DFT results

Calculations on GaHo6Ni2 (Immm, #71) with r2SCAN yield a mean Bader basin volume (Ho) of 21.9 Å³, a mean Bader basin volume (Ni) of 23.9 Å³ and a mean Bader basin volume (Ga) of 34.8 Å³.

With r2SCAN, we obtain for O8PbS2Zn (R-3, #148) a mean Bader basin volume (Pb) of 20.6 Å³, a mean Bader basin volume (Zn) of 8.7 Å³, a mean Bader basin volume (S) of 3.4 Å³ and a mean Bader basin volume (O) of 13.4 Å³.

Calculations on Hf2RhTa (P4/mmm, #123) with r2SCAN yield a mean Bader basin volume (Hf) of 14.8 Å³, a mean Bader basin volume (Ta) of 22.6 Å³ and a mean Bader basin volume (Rh) of 21.6 Å³.

Calculations on LaSnSe (I4/mmm) with r2SCAN+rVV10 yield a mean Bader basin volume (La) of 22.3 Å³, a mean Bader basin volume (Sn) of 30.9 Å³ and a mean Bader basin volume (Se) of 31.4 Å³.

With r2SCAN, we obtain for CaIrSnZn (C2/m, #12) a mean Bader basin volume (Ca) of 14.4 Å³, a mean Bader basin volume (Ir) of 27.5 Å³, a mean Bader basin volume (Zn) of 18.5 Å³ and a mean Bader basin volume (Sn) of 24.1 Å³.

Calculations on Cl18Ta6Th (R-3, #148) with r2SCAN+rVV10 yield a mean Bader basin volume (Th) of 20.2 Å³, a mean Bader basin volume (Ta) of 13.7 Å³ and a mean Bader basin volume (Cl) of 27.8 Å³.

Calculations on C8H4BrN2OTl (P21/c, #14) with r2SCAN+rVV10 yield a mean Bader basin volume (Tl) of 30.3 Å³, a mean Bader basin volume (C) of 10.1 Å³, a mean Bader basin volume (O) of 13.2 Å³, a mean Bader basin volume (N) of 17.6 Å³, a mean Bader basin volume (H) of 6.1 Å³ and a mean Bader basin volume (Br) of 34.1 Å³.

With r2SCAN, we obtain for Ga4Ir5Sr2 (Fmmm, #69) a mean Bader basin volume (Sr) of 17.9 Å³, a mean Bader basin volume (Ir) of 23.4 Å³ and a mean Bader basin volume (Ga) of 14.0 Å³.

Calculations on GePmS4Tl (P21/m, #11) with r2SCAN+rVV10 yield a mean Bader basin volume (Tl) of 30.0 Å³, a mean Bader basin volume (Pm) of 18.5 Å³, a mean Bader basin volume (Ge) of 11.9 Å³ and a mean Bader basin volume (S) of 28.9 Å³.

With r2SCAN, we obtain for Ge6La3Pd20 (Fm-3m, #225) a mean Bader basin volume (La) of 19.6 Å³, a mean Bader basin volume (Pd) of 17.9 Å³ and a mean Bader basin volume (Ge) of 12.5 Å³.

With r2SCAN, we obtain for Zr3RuN (Cmcm) a mean Bader basin volume (Zr) of 14.8 Å³, a mean Bader basin volume (Ru) of 26.9 Å³ and a mean Bader basin volume (N) of 12.6 Å³.

With r2SCAN, we obtain for Ge3IrLa2 (P6/mmm, #191) a mean Bader basin volume (La) of 22.2 Å³, a mean Bader basin volume (Ir) of 26.6 Å³ and a mean Bader basin volume (Ge) of 22.2 Å³.

Calculations on BaSSe2 (Cc, #9) with r2SCAN+rVV10 yield a mean Bader basin volume (Ba) of 29.1 Å³, a mean Bader basin volume (Se) of 34.4 Å³ and a mean Bader basin volume (S) of 30.1 Å³.

With r2SCAN, we obtain for SmPd2Si2 (I4/mmm) a mean Bader basin volume (Sm) of 17.8 Å³, a mean Bader basin volume (Pd) of 18.8 Å³ and a mean Bader basin volume (Si) of 15.7 Å³.

With r2SCAN, we obtain for BO9WY3 (P63, #173) a mean Bader basin volume (Y) of 12.2 Å³, a mean Bader basin volume (W) of 8.8 Å³, a mean Bader basin volume (B) of 1.4 Å³ and a mean Bader basin volume (O) of 13.2 Å³.

Calculations on Cr3GaMn2O8 (R-3m, #166) with r2SCAN+U yield a mean Bader basin volume (Mn) of 11.8 Å³, a mean Bader basin volume (Ga) of 7.0 Å³, a mean Bader basin volume (Cr) of 7.8 Å³ and a mean Bader basin volume (O) of 12.1 Å³.

With r2SCAN, we obtain for K3GaF6 (P21/c) a mean Bader basin volume (K) of 19.4 Å³, a mean Bader basin volume (Ga) of 6.5 Å³ and a mean Bader basin volume (F) of 16.1 Å³.

Calculations on As2O8ScTl3 (P-3m1, #164) with r2SCAN yield a mean Bader basin volume (Tl) of 27.3 Å³, a mean Bader basin volume (Sc) of 8.4 Å³, a mean Bader basin volume (As) of 7.3 Å³ and a mean Bader basin volume (O) of 15.3 Å³.

Calculations on BIr2Rh4Zr2 (I4/mmm, #139) with r2SCAN yield a mean Bader basin volume (Zr) of 11.9 Å³, a mean Bader basin volume (Rh) of 15.9 Å³, a mean Bader basin volume (Ir) of 18.4 Å³ and a mean Bader basin volume (B) of 5.5 Å³.

Calculations on MnS6Sc3 (R3, #146) with r2SCAN yield a mean Bader basin volume (Mn) of 10.4 Å³, a mean Bader basin volume (Sc) of 10.1 Å³ and a mean Bader basin volume (S) of 27.1 Å³.

With r2SCAN, we obtain for MgSnO3 (Pnma) a mean Bader basin volume (Mg) of 5.1 Å³, a mean Bader basin volume (Sn) of 9.7 Å³ and a mean Bader basin volume (O) of 13.4 Å³.

Calculations on In5Rh4Ru (P4/mmm, #123) with r2SCAN yield a mean Bader basin volume (Ru) of 17.9 Å³, a mean Bader basin volume (Rh) of 18.0 Å³ and a mean Bader basin volume (In) of 14.9 Å³.

With r2SCAN+U, we obtain for Br5CeLa (P21/m, #11) a mean Bader basin volume (La) of 23.3 Å³, a mean Bader basin volume (Ce) of 23.3 Å³ and a mean Bader basin volume (Br) of 35.7 Å³.

Calculations on Ba3CuNb2O9 (C2/m) with r2SCAN+U yield a mean Bader basin volume (Ba) of 21.5 Å³, a mean Bader basin volume (Cu) of 9.2 Å³, a mean Bader basin volume (Nb) of 8.9 Å³ and a mean Bader basin volume (O) of 12.8 Å³.

With r2SCAN, we obtain for Ac3O6Tl (Cmc21, #36) a mean Bader basin volume (Tl) of 20.7 Å³, a mean Bader basin volume (Ac) of 22.2 Å³ and a mean Bader basin volume (O) of 16.0 Å³.

With r2SCAN, we obtain for Rh4SiSnZn2 (P4/mmm, #123) a mean Bader basin volume (Rh) of 16.2 Å³, a mean Bader basin volume (Zn) of 10.3 Å³, a mean Bader basin volume (Sn) of 15.1 Å³ and a mean Bader basin volume (Si) of 10.6 Å³.

Calculations on Ag2La4N (C2/m, #12) with r2SCAN yield a mean Bader basin volume (La) of 27.2 Å³, a mean Bader basin volume (Ag) of 32.6 Å³ and a mean Bader basin volume (N) of 15.5 Å³.

Calculations on CsHO7S2 (P-1, #2) with r2SCAN yield a mean Bader basin volume (Cs) of 36.8 Å³, a mean Bader basin volume (H) of 1.3 Å³, a mean Bader basin volume (S) of 3.9 Å³ and a mean Bader basin volume (O) of 17.4 Å³.

With r2SCAN+rVV10, we obtain for RbPdAsS4 (I4/mcm) a mean Bader basin volume (Rb) of 27.1 Å³, a mean Bader basin volume (Pd) of 23.2 Å³, a mean Bader basin volume (As) of 14.6 Å³ and a mean Bader basin volume (S) of 31.4 Å³.

Calculations on EuINiO6 (P312, #149) with r2SCAN yield a mean Bader basin volume (Eu) of 16.3 Å³, a mean Bader basin volume (Ni) of 8.4 Å³, a mean Bader basin volume (I) of 8.4 Å³ and a mean Bader basin volume (O) of 13.7 Å³.

With r2SCAN, we obtain for AgBaIn3 (I4mm, #107) a mean Bader basin volume (Ba) of 29.0 Å³, a mean Bader basin volume (Ag) of 26.5 Å³ and a mean Bader basin volume (In) of 28.6 Å³.

Calculations on InRh6Y12 (Im-3, #204) with r2SCAN yield a mean Bader basin volume (Y) of 20.0 Å³, a mean Bader basin volume (Rh) of 30.1 Å³ and a mean Bader basin volume (In) of 49.6 Å³.